Relaxed structures from a DFT study of interstitial H near the interface of HfO2 on Ga-terminated GaAs(001)

They can include metastable forms and reference structures, such as a clean host or a free molecule. Learned potentials proposed many of the starting structures, and made any amorphous part.

A periodic cell (As40Ga48H3Hf38O87, net moment 1 μB), relaxed in r2SCAN:
216
Lattice="11.3358 0 0 0 11.3358 0 0.2078 -0.655 27.7449" pbc="T T T"
Ga 3.309 10.807 0.221
Ga 5.44 8.253 0.261
Ga 8.387 11.273 0.296
Ga 11.049 3.008 0.378
Ga 2.562 5.464 0.472
Ga 5.168 3.42 0.607
Ga 0.447 8.091 0.604
Ga 8.692 5.561 0.782
As 4.386 1.234 1.623
As 7.187 9.566 1.641
As 9.889 1.299 1.712
As 4.204 6.827 1.805
As 1.654 9.788 1.792
As 1.356 3.987 1.897
As 7.153 4.117 1.906
As 10.152 6.981 2.029
Ga 5.817 11.111 3.077
Ga 0.091 11.213 3.093
Ga 2.932 2.566 3.154
Ga 8.558 2.649 3.264
Ga 5.742 5.556 3.259
Ga 2.912 8.313 3.271
Ga 8.608 8.397 3.263
Ga 0.118 5.476 3.397
As 1.485 1.229 4.6
As 7.148 1.207 4.61
As 4.311 4.071 4.592
As 4.366 9.768 4.595
As 10.043 9.83 4.612
As 9.962 4.066 4.701
As 1.538 6.925 4.734
As 7.169 6.965 4.658
Ga 8.609 -0.13 6.049
Ga 5.747 2.67 6.011
Ga 2.915 11.154 6.022
Ga 0.094 2.656 6.05
Ga 2.959 5.491 6.084
Ga 8.549 5.513 6.08
Ga 0.084 8.377 6.059
Ga 5.755 8.379 6.057
As 4.335 1.26 7.421
As 1.51 4.077 7.449
As 9.985 6.952 7.447
As 7.176 9.793 7.448
As 10.017 1.271 7.493
As 7.146 4.084 7.492
As 4.361 6.941 7.487
As 1.504 9.77 7.497
Ga 2.961 2.692 8.844
Ga 0.079 5.512 8.82
Ga 0.082 -0.145 8.925
Ga 5.757 -0.126 8.856
Ga 8.6 2.685 8.913
Ga 5.759 5.536 8.924
Ga 2.927 8.346 8.913
Ga 8.565 8.366 8.854
As 1.571 1.299 10.267
As 7.162 1.26 10.31
As 4.328 4.104 10.312
As 10.021 4.149 10.298
As 1.491 6.867 10.264
As 7.173 6.993 10.318
As 4.368 9.803 10.296
As 9.928 9.777 10.291
Ga 0.205 2.763 11.643
Ga 11.346 8.282 11.583
Ga 2.974 -0.093 11.713
Ga 5.766 2.699 11.712
Ga 8.603 5.588 11.709
Ga 8.48 -0.204 11.792
Ga 2.89 5.486 11.756
Ga 5.772 8.428 11.761
As 10.091 1.316 12.901
As 1.499 9.676 12.859
As 7.17 4.197 13.118
As 4.33 6.976 13.068
As 4.38 1.34 13.2
As 9.957 6.988 13.172
As 1.513 4.079 13.27
As 7.054 9.775 13.364
Ga 11.181 10.867 14.076
Ga 8.602 2.615 14.239
Ga 2.77 8.279 14.393
Ga 5.577 5.466 14.489
Ga 0.264 5.806 14.493
Ga 6.001 0.294 14.731
Ga 3.263 2.968 14.66
Ga 8.707 8.487 14.697
O 7.575 1.264 14.916
O 9.821 9.946 14.957
O 1.621 6.964 15.063
O 4.289 4.375 15.326
H 3.306 9.266 15.469
O 0.6 -0.153 15.74
O 9.058 2.965 16.028
O 3.138 2.001 16.185
O 5.94 6.073 16.198
O 11.108 5.424 16.267
O 8.213 7.785 16.369
O 5.85 0.787 16.541
O 10.876 8.093 16.494
O 5.466 9.087 16.8
Hf 1.686 0.896 17.047
Hf 7.852 1.455 17.014
Hf 10.495 10.172 16.958
O 0.772 2.743 17.142
Hf 1.364 6.974 17.126
O 3.432 7.237 17.134
O 8.777 -0.204 17.211
O 3.368 -0.232 17.29
Hf 10.412 3.804 17.283
Hf 4.226 5.249 17.272
Hf 6.411 7.575 17.481
O 2.194 5.12 17.621
O 1.638 8.968 17.752
Hf 3.731 9.225 17.821
Hf 9.709 7.325 17.904
Hf 4.582 1.429 18.004
O 11.385 0.269 18.193
O 4.08 3.488 18.296
O 9.25 5.307 18.294
O 9.208 2.325 18.546
O 6.598 2.068 18.598
O 5.322 6.12 18.715
O 10.294 9.15 18.755
Hf 1.972 3.552 18.869
O 0.189 6.915 18.873
O 7.904 7.835 18.901
O 2.465 1.54 18.979
O 11.267 3.87 19.195
O 4.992 8.535 19.336
O 4.943 0.152 19.457
Hf 0.881 8.974 19.664
Hf 10.59 1.149 19.839
O 2.54 7.357 20.045
O 2.726 10.08 20.002
Hf 9.634 4.733 20.188
Hf 7.653 2.156 20.306
O 8.822 0.481 20.43
O 2.277 4.615 20.574
Hf 4.51 6.806 20.553
O 0.224 10.755 20.655
O 7.718 4.163 20.808
Hf 7.958 8.104 20.841
Hf 4.882 10.033 20.795
Hf 2.318 0.451 21.096
O 0.796 1.891 21.051
O 9.722 2.774 21.08
O 9.266 6.56 21.1
O 5.041 4.825 21.271
O 6.457 6.882 21.323
O 6.785 9.733 21.278
Hf 1.456 6.41 21.497
O 0.458 8.195 21.517
O 11.156 5.105 21.554
O 9.265 9.442 21.629
O 3.521 2.205 21.669
O 6.743 1.2 21.831
O 4.404 8.383 21.988
O 4.107 -0.089 22.187
Hf 3.425 4.095 22.207
Hf 8.075 -0.345 22.285
Hf 6.707 5.065 22.383
O 3.232 6.248 22.429
Hf 11.263 3.137 22.452
Hf 11.086 9.894 22.623
O 1.619 10.794 22.74
Hf 10.055 6.331 23.091
O 9.896 0.213 23.178
O 1.657 3.878 23.208
Hf 4.689 1.464 23.344
O 7.997 6.348 23.355
O 6.417 3.201 23.455
O 0.709 6.44 23.534
O 9.906 4.253 23.561
O 10.139 8.336 23.71
Hf 4.207 7.714 23.886
O 0.305 1.997 24.043
O 5.558 5.733 24.004
O 7.644 10.28 24.085
O 3.947 3.433 24.151
O 2.99 1.142 24.494
O 2.326 8.333 24.534
O 4.388 9.854 24.488
O 6.055 8.063 24.697
Hf 2.432 10.41 24.698
O 5.949 0.838 24.78
O 11.519 10.24 24.762
Hf 1.932 2.921 25.066
Hf 10.544 0.709 25.172
Hf 7.127 2.513 25.169
O 3.371 6.185 25.243
O 9.696 6.318 25.297
Hf 7.424 6.606 25.316
O 9.09 2.132 25.385
Hf 1.425 6.577 25.424
Hf 6.217 9.982 25.373
O 7.795 4.475 25.472
Hf 9.89 4.288 25.59
O 0.631 4.584 25.571
Hf 4.753 4.762 25.621
Hf 9.996 8.757 25.626
O 8.099 8.36 26.17
O 0.519 1.792 26.454
O 5.763 3.096 26.536
O 9.689 10.606 26.521
O 3.114 3.873 26.605
O 11.516 7.906 26.576
O 2.457 10.649 26.619
O 5.881 6.206 26.704
O 7.086 -0.075 27.048
O 4.982 9.165 27.222
H 8.284 5.894 27.477
O 1.806 6.234 27.535
O 10.049 3.719 27.581
H 6.365 0.138 27.665

A periodic cell (As40Ga48H3Hf38O87, charge +1), relaxed in r2SCAN:
216
Lattice="11.3358 0 0 0 11.3358 0 0.2078 -0.655 27.7449" pbc="T T T"
H 6.071 0.248 0.038
Ga 3.267 10.783 0.198
Ga 5.449 8.258 0.269
Ga 8.394 11.27 0.306
Ga 11.042 3.005 0.368
Ga 5.67 2.894 0.481
Ga 2.502 5.499 0.46
Ga 0.411 8.121 0.592
Ga 8.701 5.565 0.766
As 4.309 1.237 1.643
As 9.892 1.298 1.712
As 7.187 9.564 1.657
As 4.189 6.813 1.78
As 1.646 9.786 1.799
As 1.336 4.004 1.893
As 7.175 4.116 1.926
As 10.141 6.987 2.029
Ga 5.819 11.117 3.096
Ga 0.087 11.215 3.102
Ga 2.899 2.626 3.192
Ga 8.575 2.629 3.289
Ga 5.687 5.546 3.252
Ga 2.901 8.291 3.266
Ga 8.604 8.39 3.279
Ga 0.11 5.489 3.403
As 1.482 1.229 4.6
As 7.145 1.206 4.622
As 4.306 4.073 4.62
As 7.158 6.936 4.636
As 4.356 9.76 4.576
As 10.041 9.828 4.615
As 9.963 4.069 4.702
As 1.532 6.925 4.741
Ga 5.748 2.665 6.033
Ga 5.753 8.368 6.042
Ga 2.916 11.149 6.023
Ga 8.609 -0.139 6.06
Ga 0.091 2.655 6.059
Ga 2.949 5.5 6.106
Ga 8.543 5.506 6.085
Ga 0.081 8.379 6.07
As 4.332 1.252 7.423
As 9.98 6.948 7.444
As 7.172 9.779 7.44
As 10.015 1.268 7.494
As 1.507 4.074 7.454
As 7.145 4.083 7.5
As 4.361 6.947 7.488
As 1.504 9.771 7.497
Ga 2.959 2.687 8.85
Ga 0.075 5.51 8.825
Ga 0.083 -0.145 8.93
Ga 5.758 -0.137 8.857
Ga 8.6 2.682 8.921
Ga 5.756 5.537 8.931
Ga 2.927 8.349 8.919
Ga 8.564 8.361 8.856
As 1.571 1.296 10.27
As 7.162 1.252 10.306
As 4.327 4.1 10.313
As 10.021 4.146 10.299
As 1.493 6.865 10.261
As 7.172 6.992 10.319
As 4.369 9.801 10.299
As 9.928 9.774 10.288
Ga 0.205 2.761 11.646
Ga 11.35 8.281 11.58
Ga 2.978 -0.094 11.717
Ga 5.767 2.69 11.712
Ga 8.603 5.586 11.708
Ga 8.482 -0.207 11.793
Ga 2.89 5.483 11.759
Ga 5.775 8.428 11.766
As 10.094 1.311 12.9
As 1.502 9.674 12.858
As 7.174 4.188 13.111
As 4.335 6.973 13.07
As 4.383 1.335 13.204
As 9.963 6.986 13.163
As 1.512 4.074 13.271
As 7.059 9.777 13.364
Ga 11.191 10.871 14.08
Ga 8.608 2.612 14.239
Ga 2.77 8.274 14.389
Ga 5.579 5.45 14.478
Ga 0.263 5.803 14.49
Ga 6.003 0.29 14.743
Ga 3.262 2.959 14.662
Ga 8.721 8.49 14.681
O 7.568 1.274 14.921
O 9.829 9.95 14.956
O 1.621 6.961 15.056
O 4.285 4.371 15.321
H 3.294 9.271 15.469
O 0.611 -0.149 15.744
O 9.075 2.96 16.025
O 3.149 1.996 16.192
O 5.957 6.045 16.188
O 11.114 5.43 16.27
O 8.232 7.768 16.345
O 10.891 8.1 16.489
O 5.859 0.772 16.558
O 5.487 9.065 16.753
Hf 7.859 1.458 17.015
Hf 10.499 10.178 16.958
Hf 1.695 0.897 17.056
Hf 1.369 6.968 17.119
O 3.438 7.222 17.098
O 8.782 -0.202 17.214
O 0.784 2.745 17.151
O 3.383 -0.23 17.319
Hf 10.421 3.803 17.282
Hf 4.233 5.243 17.265
Hf 6.439 7.56 17.442
O 2.202 5.122 17.633
O 1.656 8.96 17.754
Hf 3.749 9.206 17.76
Hf 9.725 7.323 17.892
Hf 4.591 1.441 18.015
O 11.391 0.27 18.197
O 4.087 3.491 18.304
O 9.257 5.307 18.289
O 6.608 2.08 18.595
O 9.215 2.334 18.55
O 5.327 6.14 18.701
O 10.302 9.149 18.752
Hf 1.977 3.559 18.883
O 0.197 6.914 18.872
O 7.913 7.836 18.875
O 2.462 1.548 18.995
O 11.273 3.871 19.202
O 4.976 8.565 19.313
O 4.925 0.229 19.526
Hf 0.891 8.981 19.659
Hf 10.598 1.163 19.838
O 2.546 7.354 20.045
O 2.721 10.089 20.028
Hf 9.638 4.74 20.181
Hf 7.655 2.167 20.305
O 8.828 0.494 20.427
Hf 4.514 6.825 20.53
O 2.282 4.609 20.603
O 0.226 10.765 20.656
O 7.718 4.177 20.799
Hf 7.966 8.124 20.81
Hf 4.87 10.046 20.782
Hf 2.327 0.466 21.092
O 0.802 1.902 21.06
O 9.726 2.789 21.089
O 9.261 6.569 21.096
O 5.033 4.856 21.258
O 6.463 6.907 21.305
O 6.785 9.747 21.251
Hf 1.464 6.415 21.497
O 0.465 8.202 21.517
O 11.157 5.12 21.556
O 9.271 9.451 21.612
O 3.539 2.218 21.702
O 6.753 1.206 21.837
O 4.411 8.39 21.987
O 4.101 -0.097 22.209
Hf 3.446 4.113 22.237
Hf 8.076 -0.339 22.264
Hf 11.278 3.156 22.446
Hf 6.707 5.098 22.354
O 3.23 6.261 22.447
Hf 11.087 9.903 22.609
O 1.611 -0.521 22.748
Hf 10.049 6.348 23.077
O 9.894 0.223 23.172
O 1.673 3.891 23.228
Hf 4.687 1.451 23.346
O 6.411 3.232 23.401
O 7.995 6.36 23.352
O 0.7 6.45 23.54
O 9.911 4.269 23.563
O 10.129 8.347 23.702
Hf 4.208 7.709 23.874
O 0.312 2.017 24.045
O 5.556 5.732 24.016
O 7.653 10.271 24.069
O 3.96 3.436 24.194
O 2.995 1.147 24.511
O 2.336 8.336 24.533
O 4.395 9.87 24.501
O 6.047 8.07 24.692
Hf 2.435 10.419 24.681
O 5.993 0.857 24.779
O 11.507 10.247 24.763
Hf 10.545 0.719 25.148
Hf 7.147 2.556 25.092
Hf 1.938 2.928 25.077
O 3.37 6.175 25.262
O 9.684 6.334 25.302
Hf 7.415 6.617 25.304
O 9.084 2.146 25.358
Hf 1.421 6.602 25.414
Hf 6.234 9.986 25.352
O 7.781 4.492 25.471
Hf 9.901 4.314 25.581
O 0.638 4.595 25.59
Hf 9.976 8.781 25.61
Hf 4.75 4.77 25.656
O 8.075 8.382 26.166
O 0.518 1.796 26.453
O 9.642 10.639 26.503
O 5.812 3.041 26.584
O 11.495 7.932 26.565
O 2.423 10.647 26.61
O 3.143 3.869 26.655
O 5.883 6.217 26.714
O 6.974 -0.088 27.183
O 4.993 9.193 27.256
H 8.26 5.891 27.483
O 1.779 6.271 27.531
O 10.04 3.714 27.572

A periodic cell (As40Ga48H3Hf38O87, charge -1), relaxed in r2SCAN:
216
Lattice="11.3358 0 0 0 11.3358 0 0.2078 -0.655 27.7449" pbc="T T T"
Ga 5.428 8.254 0.265
Ga 3.349 10.849 0.266
Ga 8.381 11.289 0.303
Ga 11.073 3.011 0.384
Ga 2.746 5.356 0.506
Ga 4.911 3.665 0.594
Ga 0.537 8.007 0.62
Ga 8.681 5.537 0.803
As 4.45 1.272 1.616
As 7.186 9.578 1.641
As 9.885 1.317 1.718
As 1.657 9.79 1.784
As 1.366 3.997 1.907
As 7.104 4.084 1.85
As 4.199 6.915 1.874
As 10.162 6.974 2.018
Ga 2.942 2.548 3.133
Ga 5.806 11.13 3.07
Ga 0.088 11.215 3.079
Ga 8.54 2.696 3.244
Ga 5.767 5.575 3.23
Ga 8.624 8.407 3.248
Ga 2.925 8.387 3.314
Ga 0.12 5.481 3.397
As 1.487 1.23 4.598
As 7.157 1.224 4.603
As 4.316 4.087 4.57
As 4.381 9.812 4.639
As 10.046 9.84 4.614
As 9.964 4.075 4.708
As 1.544 6.944 4.731
As 7.181 6.977 4.655
Ga 8.608 -0.113 6.041
Ga 0.099 2.661 6.042
Ga 5.748 2.688 5.99
Ga 2.915 11.183 6.04
Ga 2.967 5.5 6.067
Ga 8.556 5.529 6.078
Ga 0.088 8.385 6.056
Ga 5.765 8.387 6.057
As 4.339 1.291 7.427
As 1.514 4.089 7.443
As 10.019 1.282 7.493
As 7.146 4.098 7.489
As 4.363 6.95 7.486
As 9.988 6.967 7.452
As 1.502 9.784 7.502
As 7.18 9.808 7.452
Ga 2.963 2.713 8.846
Ga 0.082 5.522 8.814
Ga 0.08 -0.132 8.925
Ga 5.754 -0.109 8.851
Ga 8.6 2.7 8.907
Ga 5.76 5.547 8.92
Ga 2.925 8.356 8.907
Ga 8.567 8.38 8.855
As 1.569 1.315 10.268
As 7.159 1.277 10.309
As 4.325 4.124 10.317
As 10.023 4.161 10.299
As 1.489 6.879 10.264
As 7.177 7.001 10.32
As 4.362 9.818 10.292
As 9.927 9.79 10.296
Ga 0.205 2.778 11.647
Ga 11.343 8.293 11.584
Ga 2.964 -0.085 11.712
Ga 5.764 2.72 11.708
Ga 8.608 5.598 11.716
Ga 5.764 8.435 11.747
Ga 8.473 -0.19 11.787
Ga 2.883 5.497 11.757
As 10.086 1.33 12.9
As 1.491 9.682 12.869
As 7.171 4.208 13.13
As 4.328 6.984 13.06
As 4.369 1.366 13.189
As 9.954 7.006 13.183
As 1.502 4.103 13.282
As 7.041 9.782 13.351
Ga 11.151 10.863 14.07
Ga 8.597 2.617 14.25
Ga 2.781 8.29 14.395
Ga 5.581 5.494 14.495
Ga 0.259 5.835 14.521
Ga 6 0.316 14.691
Ga 3.262 2.997 14.658
Ga 8.678 8.496 14.705
O 7.597 1.24 14.915
O 9.788 9.957 14.961
O 1.643 6.966 15.086
O 4.299 4.394 15.325
H 3.349 9.263 15.452
O 0.554 -0.138 15.733
O 9.025 2.971 16.047
O 3.117 2.046 16.19
O 5.934 6.109 16.203
O 11.063 5.455 16.282
O 8.209 7.806 16.385
O 5.813 0.85 16.485
O 10.901 8.126 16.495
O 5.48 9.137 16.846
Hf 1.637 0.928 17.019
Hf 7.818 1.455 17.027
Hf 10.464 10.186 16.963
O 0.753 2.78 17.106
Hf 1.41 7.023 17.148
O 3.307 -0.208 17.168
O 8.735 -0.202 17.224
O 3.474 7.277 17.193
Hf 10.386 3.822 17.286
Hf 4.228 5.266 17.277
Hf 6.381 7.594 17.524
O 2.193 5.14 17.613
O 1.673 8.997 17.784
Hf 9.72 7.323 17.885
Hf 3.769 9.339 17.896
Hf 4.536 1.399 17.954
O 11.348 0.304 18.182
O 4.07 3.484 18.283
O 9.251 5.312 18.313
O 6.538 1.983 18.642
O 9.152 2.335 18.566
O 5.34 6.071 18.73
Hf 1.976 3.558 18.847
O 10.289 9.154 18.751
O 2.456 1.531 18.947
O 0.199 6.932 18.864
O 7.916 7.814 18.91
O 4.906 -0.144 19.184
O 11.254 3.835 19.193
O 5.024 8.463 19.36
Hf 0.874 8.96 19.676
Hf 10.58 1.153 19.855
O 2.71 10.068 20.014
O 2.532 7.351 20.067
Hf 9.63 4.717 20.201
Hf 7.638 2.144 20.312
O 8.816 0.476 20.449
O 2.276 4.62 20.547
Hf 4.509 6.773 20.56
O 0.214 10.751 20.66
O 7.714 4.149 20.803
Hf 4.894 9.996 20.793
Hf 7.957 8.07 20.853
Hf 2.283 0.422 21.124
O 0.786 1.882 21.06
O 9.715 2.762 21.097
O 9.27 6.539 21.114
O 5.056 4.789 21.288
O 6.453 6.856 21.336
O 6.79 9.71 21.276
Hf 1.458 6.402 21.519
O 0.445 8.182 21.53
O 3.506 2.185 21.621
O 11.162 5.092 21.557
O 9.259 9.419 21.645
O 6.69 1.154 21.8
O 4.4 8.371 21.977
O 4.118 -0.081 22.119
Hf 3.416 4.066 22.177
Hf 8.068 -0.37 22.294
Hf 6.718 5.042 22.409
O 3.244 6.225 22.426
Hf 11.251 3.128 22.468
Hf 11.077 9.873 22.648
O 1.622 10.756 22.75
Hf 10.062 6.319 23.114
O 9.882 0.178 23.2
O 1.659 3.855 23.199
Hf 4.719 1.464 23.31
O 6.464 3.157 23.441
O 8.002 6.353 23.361
O 0.719 6.431 23.549
O 9.893 4.244 23.565
O 10.143 8.327 23.736
Hf 4.201 7.711 23.892
O 0.282 1.965 24.035
O 5.583 5.714 24.012
O 3.985 3.405 24.088
O 7.613 10.265 24.081
O 2.994 1.122 24.45
O 4.385 9.855 24.456
O 2.335 8.323 24.557
O 6.041 8.057 24.72
Hf 2.429 10.393 24.728
O 5.932 0.822 24.766
O 0.194 10.223 24.784
Hf 1.939 2.876 25.042
Hf 10.539 0.689 25.199
Hf 7.123 2.49 25.193
O 3.394 6.183 25.213
O 9.698 6.308 25.303
Hf 7.418 6.595 25.331
O 9.095 2.116 25.415
Hf 6.19 9.986 25.384
O 7.79 4.461 25.463
Hf 1.449 6.506 25.459
Hf 9.879 4.273 25.61
O 0.602 4.562 25.551
Hf 4.755 4.736 25.605
Hf 10.026 8.709 25.664
O 8.119 8.336 26.176
O 0.528 1.769 26.453
O 5.739 3.087 26.495
O 3.055 3.861 26.486
O 9.702 10.57 26.538
O 0.22 7.841 26.598
O 2.509 10.667 26.636
O 5.873 6.194 26.713
O 7.108 -0.033 27.021
O 4.998 9.178 27.216
H 8.313 5.868 27.464
H 6.408 0.279 27.623
O 10.061 3.709 27.591
O 1.893 6.146 27.55

A periodic cell (As40Ga48H3Hf38O87, net moment 1 μB), relaxed in r2SCAN:
216
Lattice="11.3358 0 0 0 11.3358 0 0.2078 -0.655 27.7449" pbc="T T T"
Ga 5.518 8.305 0.246
Ga 3.379 10.858 0.194
Ga 5.858 2.824 0.434
Ga 11.079 3.037 0.372
Ga 2.48 5.571 0.451
Ga 0.358 8.227 0.558
Ga 9.153 10.764 0.578
Ga 8.72 5.582 0.781
As 4.376 1.297 1.63
As 7.182 9.654 1.649
As 10.009 1.353 1.801
As 4.212 6.867 1.751
As 1.694 9.832 1.767
As 1.36 4.054 1.898
As 7.178 4.169 1.956
As 10.148 7.034 2.025
Ga 0.197 -0.071 3.146
Ga 5.813 11.178 3.076
Ga 2.944 2.648 3.156
Ga 5.701 5.597 3.248
Ga 2.922 8.335 3.244
Ga 8.58 2.684 3.297
Ga 8.581 8.431 3.259
Ga 0.115 5.532 3.397
As 7.164 1.235 4.621
As 1.557 1.284 4.639
As 4.323 4.111 4.611
As 4.375 9.796 4.579
As 10.067 9.858 4.592
As 9.988 4.103 4.716
As 1.553 6.963 4.729
As 7.168 6.976 4.651
Ga 8.637 -0.115 6.044
Ga 5.768 2.7 6.021
Ga 5.764 8.406 6.045
Ga 2.956 11.178 6.042
Ga 0.118 2.689 6.064
Ga 2.963 5.531 6.094
Ga 8.559 5.541 6.086
Ga 0.094 8.412 6.054
As 4.366 1.286 7.436
As 10 6.982 7.445
As 7.193 9.813 7.441
As 10.033 1.295 7.491
As 1.527 4.109 7.461
As 7.161 4.112 7.501
As 4.372 6.976 7.488
As 1.517 9.799 7.497
Ga 2.976 2.714 8.849
Ga 0.087 5.539 8.826
Ga 0.093 -0.122 8.927
Ga 5.783 -0.107 8.863
Ga 8.614 2.705 8.916
Ga 5.768 5.565 8.925
Ga 2.935 8.373 8.917
Ga 8.577 8.389 8.855
As 1.583 1.319 10.267
As 7.182 1.278 10.318
As 4.342 4.128 10.313
As 10.032 4.169 10.3
As 1.501 6.891 10.268
As 7.184 7.015 10.319
As 4.383 9.823 10.296
As 9.939 9.798 10.294
Ga 0.214 2.779 11.644
Ga 11.353 8.3 11.588
Ga 2.985 -0.076 11.711
Ga 5.778 2.718 11.712
Ga 8.611 5.606 11.71
Ga 8.493 -0.189 11.801
Ga 2.901 5.504 11.757
Ga 5.78 8.445 11.766
As 10.105 1.331 12.907
As 1.512 9.691 12.859
As 7.178 4.214 13.119
As 4.338 6.992 13.074
As 4.391 1.355 13.193
As 9.964 7.001 13.175
As 1.525 4.093 13.265
As 7.067 9.784 13.37
Ga 11.191 10.876 14.077
Ga 8.607 2.628 14.238
Ga 2.774 8.291 14.4
Ga 5.581 5.477 14.492
Ga 0.273 5.813 14.488
Ga 6.005 0.301 14.726
Ga 3.268 2.971 14.656
Ga 8.712 8.489 14.713
O 7.576 1.278 14.909
O 9.835 9.945 14.953
O 1.619 6.98 15.065
O 4.291 4.38 15.321
H 3.309 9.278 15.474
O 0.608 -0.155 15.742
O 9.06 2.971 16.027
O 3.138 1.997 16.175
O 5.94 6.077 16.203
O 11.126 5.413 16.257
O 8.208 7.798 16.386
O 5.853 0.784 16.535
O 10.862 8.084 16.504
O 5.462 9.086 16.801
Hf 1.692 0.895 17.049
Hf 7.856 1.457 17.008
Hf 10.502 10.17 16.957
O 0.775 2.74 17.148
Hf 1.358 6.971 17.13
O 3.428 7.236 17.133
O 8.786 -0.201 17.199
O 3.373 -0.233 17.293
Hf 10.416 3.809 17.28
Hf 4.222 5.245 17.27
Hf 6.405 7.578 17.492
O 2.192 5.12 17.628
O 1.634 8.97 17.75
Hf 3.73 9.222 17.824
Hf 9.699 7.339 17.933
Hf 4.587 1.422 18.006
O 11.392 0.266 18.194
O 4.077 3.483 18.289
O 9.245 5.311 18.289
O 9.208 2.322 18.542
O 6.598 2.067 18.588
O 5.316 6.109 18.716
O 10.296 9.161 18.759
Hf 1.968 3.547 18.871
O 0.183 6.917 18.878
O 7.887 7.845 18.925
O 2.473 1.538 18.983
O 11.261 3.877 19.191
O 4.994 8.526 19.336
O 4.954 0.145 19.457
Hf 0.882 8.978 19.665
Hf 10.585 1.136 19.838
O 2.525 7.349 20.035
O 2.726 10.084 20.009
Hf 9.615 4.721 20.18
Hf 7.652 2.138 20.298
O 8.816 0.46 20.417
Hf 4.495 6.788 20.544
O 2.267 4.607 20.577
O 0.219 10.75 20.657
O 7.702 4.141 20.824
Hf 4.868 10.032 20.804
Hf 7.918 8.077 20.871
O 0.79 1.891 21.043
Hf 2.316 0.456 21.11
O 9.711 2.76 21.071
O 9.263 6.56 21.077
O 5.01 4.792 21.276
O 6.423 6.839 21.338
O 6.758 9.712 21.335
O 11.136 5.093 21.54
Hf 1.431 6.4 21.48
O 0.448 8.193 21.512
O 9.247 9.425 21.627
O 3.494 2.197 21.701
O 6.752 1.193 21.826
O 4.358 8.371 21.961
O 4.116 -0.085 22.202
Hf 3.391 4.083 22.229
Hf 8.075 -0.349 22.283
Hf 11.243 3.127 22.449
Hf 6.658 4.99 22.403
O 3.206 6.238 22.426
Hf 11.074 9.885 22.617
O 1.608 10.792 22.741
O 9.909 0.227 23.14
Hf 10.028 6.325 23.074
O 1.621 3.895 23.212
O 7.968 6.292 23.308
Hf 4.694 1.475 23.385
O 6.322 3.117 23.51
O 9.896 4.259 23.55
O 0.675 6.434 23.515
O 10.107 8.332 23.709
Hf 4.149 7.681 23.847
O 0.319 1.992 24.035
O 5.541 5.688 24.031
O 7.705 10.309 24.118
O 3.888 3.447 24.196
O 2.977 1.139 24.516
O 6.056 8.045 24.526
O 2.275 8.331 24.49
O 4.357 9.79 24.475
Hf 2.417 10.408 24.686
O 5.904 0.756 24.821
O 11.486 10.248 24.761
Hf 10.528 0.722 25.146
Hf 1.909 2.937 25.076
O 9.113 2.187 25.296
Hf 7.108 2.448 25.269
O 3.336 6.197 25.25
O 9.611 6.318 25.278
Hf 7.384 6.572 25.26
Hf 6.202 9.876 25.31
Hf 1.381 6.601 25.405
O 7.743 4.442 25.48
Hf 9.849 4.284 25.575
O 0.59 4.597 25.576
Hf 9.895 8.812 25.604
Hf 4.715 4.754 25.673
O 7.971 8.382 26.113
O 0.509 1.788 26.454
O 11.446 7.938 26.502
O 9.574 10.691 26.495
O 5.689 3.139 26.611
O 3.059 3.915 26.645
O 2.473 10.614 26.614
O 5.861 6.267 26.679
O 7.256 1.124 27.105
O 5.118 9.269 27.191
H 8.147 1.002 27.453
H 8.266 5.878 27.475
O 1.731 6.329 27.527
O 10.026 3.7 27.576
